DFT results

ordered Ta<sub>0.5</sub>Nb<sub>0.5</sub>C [P31m], neutral niobium interstitial (Nb<sub>i</sub>), 36-atom cell, from the pure elements / rMS-RPBEl (remark: doubtful: it includes the strain energy of another functional's geometry) / defect formation energy 0.29 eV
ZnAg<sub>5</sub>Nb<sub>2</sub>S<sub>8</sub> [C222], far pair / HSE06 / computed widest gap near the Fermi level 1.296 eV / computed gap between filled and empty levels 0.789 eV / net spin moment of the cell 2 μB / largest spin moment on one atom 0.293 μB / interaction energy of the pair (negative for attraction) 0.019 eV